| compound | symmetry | system | theory | remark | result |
|---|---|---|---|---|---|
| α-Al2O3 | R-3c | Fe on Al's site, net spin 3 μB at charge +2 and 2 μB at charge +1 | DD-r2SCAN | - | (+2/+1) charge transition level above the VBM 1.31 eV; (+2/+1) charge transition level below the CBM 8.83 eV |
| Cu_i in amorphous Ga2O3 | - | energetically preferred site of each cell, arithmetic mean over cells | HSE06 on r2SCAN geometries | not checked against measurements; a learned potential made the glass | (+2/+1) charge transition level above the VBM 2.73 eV |
| monoclinic hafnium oxide | - | interstitial H atom next to an interstitial F atom, total spin moment of 1 μB in the -1 charge state and 0 μB in the -2 charge state, with a metastable structure in the -2 charge state | r2SCAN | one charge is never the lowest (negative U); the pair isn't bound at some charges; one charge would lose its carrier to a band; this method missed its lab check | (-1/-2) charge transition level above the VBM 4.90 eV; (-1/-2) charge transition level below the CBM -0.31 eV |
| LiNbO3-type lithium tantalate | - | Ru atom occupying a Li lattice site | r2SCAN with HSE06 band edges | less sure for a partly filled d or f shell; the host's gap is unsure | (+3/+2) charge transition level above the VBM 2.59 eV; (+3/+2) charge transition level below the CBM 2.85 eV; (+2/+1) charge transition level above the VBM 2.99 eV; (+2/+1) charge transition level below the CBM 2.45 eV |
| free-standing h-BN monolayer with an Si adatom | - | - | HSE06 | such values missed their lab check | (+2/+1) charge transition level above the VBM -1.08 eV; ε(+2/+1) vs. vacuum -7.65 eV; (+1/0) charge transition level above the VBM 1.30 eV; ε(+1/0) vs. vacuum -5.27 eV; acceptor ionization energy (0/-1) 4.78 eV; ε(0/-1) vs. vacuum -1.78 eV |
| ceria (CeO2) | - | W atom occupying a Ce lattice site | r2SCAN with HSE06 band edges + a polaron self-interaction correction | spin-orbit coupling matters here, and is left out; less sure for a partly filled d or f shell; r2SCAN misplaces the host's 4f levels; the host's gap may be too narrow | (+2/+1) charge transition level above the VBM 3.15 eV; (+2/+1) charge transition level below the CBM 0.48 eV |
| B4 zinc oxide | - | Zn vacancy, minimum-energy configuration at every charge state | HSEsol | not checked against measurements | (-1/-2) charge transition level above the VBM 1.03 eV; dε(-1/-2)/dP, referenced to the VBM -2 meV/GPa; linear pressure coefficient of E_CBM − ε(-1/-2) 17 meV/GPa |
| molybdenum vacancy in free-standing single-layer 2H-MoS2 | - | - | rev-vdW-DF2 | such values missed their lab check | (+1/0) charge transition level above the VBM -0.05 eV; donor ionization energy (+1/0) 1.78 eV; ε(+1/0) vs. vacuum -6.21 eV; acceptor ionization energy (0/-1) 1.06 eV; (0/-1) charge transition level below the CBM 0.67 eV; ε(0/-1) vs. vacuum -5.10 eV |
| oxygen interstitial (O_i) in amorphous Ga2O3 | - | at a site where it rests at charge 0 as a peroxide ion, with O bonded to Ga at 2.14 Å, Ga at 2.16 Å, and O bonded to Ga at 1.84 Å | HSE06 | a learned potential made the glass; not checked against measurements, and a related check on crystals missed; one site in one model | (0/-2) charge transition level above the VBM 1.93 eV |
| zinc blende ZnTe | - | Sn atom occupying a Te lattice site | DD-RSH-CAM | spin-orbit coupling matters here, and is left out | (+1/0) charge transition level above the VBM 0.58 eV; donor ionization energy (+1/0) 2.22 eV; acceptor ionization energy (0/-1) 1.21 eV; (0/-1) charge transition level below the CBM 1.60 eV; (-1/-2) charge transition level above the VBM 1.78 eV; (-1/-2) charge transition level below the CBM 1.03 eV |
| w-aluminum nitride | - | interstitial C atom, total spin moment of 2 μB in the 0 charge state and 1 μB in the -1 charge state, with a metastable structure in the 0 charge state | HSE06 | the spin is unsure | acceptor ionization energy (0/-1) 3.59 eV; (0/-1) charge transition level below the CBM 2.00 eV |
| zinc blende indium phosphide | - | As atom occupying an In lattice site, minimum-energy configuration at every charge state | r2SCAN | - | (+1/0) charge transition level above the VBM 0.63 eV; dε(+1/0)/dP, referenced to the VBM 20 meV/GPa; linear pressure coefficient of E_CBM − ε(+1/0) 65 meV/GPa |
| B1 magnesium oxide | - | Au atom occupying a Mg lattice site | HSE06 | spin-orbit coupling matters here, and is left out; less sure for a partly filled d or f shell; the host's gap may be too narrow | (+3/+2) charge transition level above the VBM 0.73 eV; (+3/+2) charge transition level below the CBM 5.81 eV; (+2/+1) charge transition level above the VBM 1.34 eV; (+2/+1) charge transition level below the CBM 5.20 eV; (+1/0) charge transition level above the VBM 2.40 eV; donor ionization energy (+1/0) 4.13 eV |
| zinc blende SiGe | - | Cu atom occupying a Si lattice site, alloy with ordered site occupancies, energetically preferred defect structure taken separately for each charge | r2SCAN | the spin is unsure; not checked against measurements | acceptor ionization energy (0/-1) 0.18 eV; dε(0/-1)/dP, referenced to the VBM -6 meV/GPa; linear pressure coefficient of E_CBM − ε(0/-1) -11 meV/GPa |
| a vacancy of W beside an adatom of H in free-standing monolayer 2H-WSe2 | - | - | r2SCAN+rVV10 | such values missed their lab check | (+1/0) charge transition level above the VBM 0.09 eV; donor ionization energy (+1/0) 1.61 eV; ε(+1/0) vs. vacuum -5.25 eV; acceptor ionization energy (0/-1) 0.99 eV; (0/-1) charge transition level below the CBM 0.71 eV; ε(0/-1) vs. vacuum -4.36 eV |
| 4H-SiC | P63mc | As on Si's site next to a vacancy of C, on the hexagonal site of C and the hexagonal site of Si, net spin 1 μB at charge +2 and 0 μB at charge +1 | HSE06 | - | (+2/+1) charge transition level above the VBM 0.86 eV; (+2/+1) charge transition level below the CBM 2.28 eV |